rev-vdW-DF2 gives the surface reaction Rh(cyclo[C(CH$_{2}$)CHCHCHCH])(chd)(ads) → Rh(chd)(ads) + cyclo[C(CH$_{2}$)CHCHCHCH](ads) on Rh(100) (chd: 1,3-cyclohexadiene) a d$_{TS}$(Rh-C), breaking bond of 2.87 Å, a ν$_{imag}$ of the transition state (magnitude, slab frozen) of 33 cm⁻¹, a transition-state net Bader charge of the adsorbate of -0.35 e and a ZPE difference between transition state and initial state of -0.03 eV.